Task: estimate the vdW-DF-C09 result for Pb substituting for Ge in post-perovskite MgGeO3 (Cmcm) (1 in 6) (remark: doubtful: it includes the strain energy of another functional's geometry).
Answer: substitution energy 3.7 eV

Task: estimate the r2SCAN+rVV10 result for a neutral manganese vacancy in monoclinic Zn₂MnO₃ (#9) (36-atom cell).
Answer: theoretical widest gap near the Fermi level 0.358 eV and theoretical gap between filled and empty levels 0.358 eV

Q: What does PBEsol give for the monoclinic SnZrCa₂S₆ (010) surface (#14) (10.5 Å film)?
A: The surface energy is 0.6 J/m2.

Task: estimate the HSE06 result for a neutral interstitial hydrogen atom in rhombohedral Nb₃N₂ (#167) (40-atom cell, Nb-rich) (remark: doubtful: it includes the strain energy of another functional's geometry).
Answer: formation energy 0.1 eV